Calculated properties

Compound & Space group & Case & Theory & Remark & Result \\
\hline
Mo3CoNi2Si3 & Imm2 & (010) surface, 8.1 Å film & MS-B86bl & - & mean density of states in a window of roughly ±0.2 eV centred on EF 0.589 states/eV per atom \\
CrTa5 & Cmmm, no. 65 & - & PBEsol & without LO-TO splitting & top zone-centre optical mode 224 cm^-1 \\
ZnFeY2C & P4/mmm, no. 123 & Ni replacing Fe, 1 in 6 & r2SCAN & - & substitution energy -0.67 eV \\
SnHfS2Te2 & Imma, no. 74 & neutral S-on-Sn antisite, 24-atom cell, from the pure elements & PET-OMAD-S (machine-learned potential) & - & defect formation enthalpy ΔHf 1.94 eV \\
Sn2Ni2Cu3Ag & R-3m, no. 166 & - & MACE-MPA-0 (machine-learned potential) & - & formation enthalpy -0.02 eV atom⁻¹ \\
CaMgNi2In4 & Amm2 & Cd substituting for Ca, 1 in 4 & r2SCAN+rVV10 & - & mean density of states in a window of roughly ±0.4 eV centred on EF 0.408 states/eV per atom \\
Na4BaAs2 & R-3m & neutral As vacancy, 28-atom cell & HSE06 & - & theoretical largest gap near EF 0.568 eV; theoretical electronic gap between occupied and empty levels 0.000 eV; net magnetic moment of the simulation cell (spin only) 1 μB; highest spin magnetic moment among all atomic sites 0.033 μB \\
SnTi8 & I4/mmm, no. 139 & neutral Sn-on-Ti antisite (next to 2 Sn and 10 Ti), 27-atom cell, Sn-rich & PET-OMAD-S (machine-learned potential) & - & defect formation enthalpy ΔHf -0.64 eV \\